| Crystal | Symmetry | System | Theory | Remark | ²⁷Al quadrupolar coupling constant [MHz] | Voronoi spin population of the atom [electrons] |
|---|---|---|---|---|---|---|
| wurtzite AlN | P63mc | O on N's site next to O on N's site, charge -1, spin 1/2, about C1 symmetry, nucleus: Al with 3 N at 1.94 to 1.98 Å and 1 Al at 2.54 Å, 3.0 Å from the atom with the most spin | PBEsol on HSE06 geometries | this charge is never the stable one | -8.65 | 0.150 |
| alpha-Al2O3 | R-3c | Y on Al's site next to Y on Al's site, charge +1, spin 1/2, about C1 symmetry, nucleus: Al with 6 O at 1.85 to 1.97 Å, 1.88 Å from the atom with the most spin | PBEsol on HSE06 geometries | - | 1.80 | -0.004 |